DFT results

crystal & symmetry & functional & ΔE$_{f}$ [eV atom⁻¹] \\
\hline
tetragonal LaSn$_{2}$Sb & P4/mmm & r2SCAN+rVV10 & -0.64 \\